At the GW (G₀W₀@PBE) level, anatase TiO2 (space group I41/amd) (+3% biaxial strain in the (001) plane) shows a calculated direct gap E_g,dir of 3.765 eV. As measured, unstrained TiO2 (anatase, I41/amd) has a smallest direct gap of 3.5 eV.